{"compound": "underdense amorphous InGaZnO4 of density 5.24 g/cm³", "system": "O atom (bonded to 1 In, 1 Ga and 1 Zn; 2.37 Å from the defect) at interstitial H (charge -1; as a hydroxyl; nearest metals Zn at 2.4 Å, Ga at 2.6 Å, In at 2.6 Å, In at 2.7 Å and Ga at 2.9 Å)", "method": "r²SCAN", "remark": "such values missed their lab check; a learned potential made the glass; metals trap two of the electrons, and in HSE06 such forms are almost never as stable as charge +1", "quadrupole coupling C_Q of ¹⁷O [MHz]": 4.95, "field-gradient asymmetry η": 0.87}